Simulation summary

| crystal | symmetry | case | method | Bader charge on Cd for defect charge state q = 0 [e] |
|---|---|---|---|---|
| ordered ZnSe0.25S0.75 | P-43m, cubic | substitutional Cd on the Zn site, ordered phase of the alloy | DFT (r2SCAN) | 0.89 |